Computed values

Formula; System; Theory; Remark; Result
otherwise clean Si(001)-2×1, with its top layer of Ge; "reaction BCl* → B* + Cl* (decomposition of an adsorbed fragment; the group's Cl moves to a surface Ge atom that is three or more bonds from its site) bridging neighbouring atoms of two dimers in one row (Ge and Ge), 2.36 nm² cell"; transition-state theory on RPBE//r2SCAN+rVV10; "r2SCAN+rVV10 missed its lab check on barriers; the surface rearranged as it relaxed"; "common logarithm of the reaction rate constant over the barrier (s⁻¹) at T = 400 °C 4.4; common logarithm of the reaction rate constant over the barrier (s⁻¹) at T = 600 °C 6.4; common logarithm of the reaction rate constant over the barrier (s⁻¹) at T = 800 °C 7.6; common logarithm of the reaction rate constant over the barrier (s⁻¹) at T = 1000 °C 8.5"
clean (111) surface of silicon in its 2×2 adatom reconstruction; "reaction Si2H6(g) → Si2H5* + H* (dissociative adsorption; Si2H5 goes to the Si rest atom and H to the Si adatom) at an adatom and the nearest rest atom (bare Si and bare Si), slab model with a 1.54 nm² lateral cell"; transition-state theory on rev-vdW-DF2//r2SCAN+rVV10; "r2SCAN+rVV10 missed its lab check on barriers; a lower path may exist"; "base-10 logarithm of the rate constant (s⁻¹) at 800 °C, with the adsorbed state as the initial state 9.3; base-10 logarithm of the rate constant (s⁻¹) at 1000 °C, with the adsorbed state as the initial state 9.7"